Formula, Symmetry, Case, Theory, Remark, Result
baddeleyite (ZrO₂), -, "zirconium-site indium, +1 charge state, S = 1, near-C1 symmetry", r2SCAN on HSE06 geometries, "a lower, rearranged state exists", net spin on all the In atoms 0.00 electrons; net spin on all the O atoms 2.08 electrons; net spin on all the Zr atoms -0.08 electrons
bixbyite In₂O₃, Ia-3, "defect pair of oxygen-site nitrogen and indium-site zinc, -1 charge state, spin-1/2, at the In site with 6 O neighbors at an average distance of 2.19 Å, near-C1 symmetry", DD-PBE0 on HSE06 geometries, -, net spin on all the In atoms -0.01 electrons; net spin on all the N atoms 0.89 electrons; net spin on all the O atoms 0.11 electrons; net spin on all the Zn atoms 0.02 electrons